DFT results

Formula  Case  Functional  Remark  Result
one Au atom on substrate-free graphene with a V$_6$ hole (one C6 ring removed) and one H attached to each of its 6 rim atoms  -  rev-vdW-DF2 on r2SCAN+rVV10 geometries  not checked against measurements  barrier to pass through the sheet from where it lands 1.54 eV
amorphous InGaZnO$_4$ with 6.9 OH per 100 Å² of surface  reaction O-H* + Hf(NMe2)4 → O-Hf(NMe2)3* + HNMe2 (Hf(NMe2)4 = tetrakis(dimethylamido)hafnium) at a full inhibitor layer of (dimethylamino)trimethylsilane (bound by SiMe3(NMe2) + H* → SiC3H9* + C2H7N; 3.4 per nm²), surface cell area 1.16 nm²  HSE06-D3(BJ)//r2SCAN+rVV10  not checked against measurements; a surface atom is drawn up, over an unknown barrier; an unconfirmed saddle; one patch of a glass that a learned potential made; the slab has a lower form  transition-state energy (relative to the separated reactants) 2.01 eV; activation barrier (from the adsorbed state) 2.69 eV; shift of the transition-state energy by the inhibitor (inhibited less uninhibited surface, each at its best site) 3.98 eV
a-In–Ga–Zn–O with cation ratio In:Ga:Zn = 2:1:3  O atom (bonded to 1 In, 1 Ga and 1 Zn; to 2 In, 1 Ga and 1 Zn without the defect; 2.63 Å from the defect) at an O vacancy holding one H (charge -1; as H on metal; the missing O was bonded to 2 In, 1 Ga and 1 Zn; nearest metals In at 2.1 Å, Zn at 2.1 Å, Ga at 2.1 Å, In at 2.2 Å and Zn at 3.3 Å)  r²SCAN  not checked against measurements; a learned potential made the glass; metals trap two of the electrons, and in HSE06 such forms are almost never as stable as charge +1; includes a lasting rearrangement of the glass; without the cell's charged background, about 0.2 eV higher per unit of positive charge; with the core hole its sign may differ  initial-state O 1s binding-energy shift (relative to its element's mean in the defect-free film) -0.37 eV; initial-state O 1s binding-energy shift (relative to the same atom without the defect) -0.34 eV
NH$_2$- and NH-covered beta-phase Si$_3$N$_4$(0001) (6.0 and 6.0 per nm², respectively)  Cl atom (bonded to Al; one of 3 alike) of intact adsorbed AlCl3, areal coverage of 0.67 per square nanometer  HSE06 ΔSCF on r2SCAN+rVV10 geometries  its lab check passed, but had no case like this  core-level Cl 2p3/2 binding energy (from the vacuum level of the adsorbate-free surface, calibrated to one measured line) 203.16 eV